Simulation summary

La8CuAu2 [C2/m]
functional: r²SCAN
Au 5d electron count per atom (filled states): 9.4
occupied Au 5d band center relative to the Fermi level: -4.98 eV

Ce2NiPuS5 [Cmc21, orthorhombic]
functional: r²SCAN
Ce 5d electron count per atom (filled states): 1.8
Ce 4f electron count per atom (filled states): 1.2
occupied Ce 4f band center relative to the Fermi level: -0.46 eV
Ni 3d electron count per atom (filled states): 8.7
occupied Ni 3d band center relative to the Fermi level: -1.84 eV
Pu 6d electron count per atom (filled states): 2.2

Hf2TiAl [P4/mmm, tetragonal]
functional: r²SCAN
Hf 5d electron count per atom (filled states): 3.2
occupied Hf 5d band center relative to the Fermi level: -1.76 eV
Ti 3d electron count per atom (filled states): 2.8
occupied Ti 3d band center relative to the Fermi level: -1.29 eV
Al 3p electron count per atom (filled states): 2.4
occupied Al 3p band center relative to the Fermi level: -2.63 eV

Rh2TiGa [I4/mmm]
functional: r²SCAN
Ga 4p electron count per atom (filled states): 2.4
occupied Ga 4p band center relative to the Fermi level: -3.92 eV